crystal & symmetry & case & experimental value & functional & computed largest E$_g$ near the Fermi energy [eV] & computed ε(lowest unoccupied) − ε(highest occupied) [eV] \\
\hline
cubic Mg$_2$GeO$_4$ (magnesium orthogermanate) & Fd$\bar{3}$m & Sr-for-Mg substitution (SrMg), site fraction 1/8 & Mg2GeO4 (spinel, Fd-3m): optical gap 5.1 eV (film, spectroscopic ellipsometry) & r2SCAN+D3(BJ) & 3.431 & 3.431 \\